| crystal | symmetry | method | ħω_max [meV] |
|---|---|---|---|
| RhPd4Zn5 | P4/mmm | DFT-r2SCAN | 30 |